Computed values

r2SCAN+rVV10 predicts that Cs₂PbCl₆ (110) on top of LaOCl (001) has a work of separation (WoS) of 0.12 J m-2, a minimum atom–atom distance between film and substrate of 3.12 Å and an interfacial dipole shift of -0.52 eV.
r2SCAN with hybrid band edges predicts that amorphous Ta0.9Nb0.1O2.5 on GaN (remark: a learned potential made the glass) has a valence band offset ΔEv (positive if lower in Ta₀.₉Nb₀.₁O₂.₅) of 1.259 eV.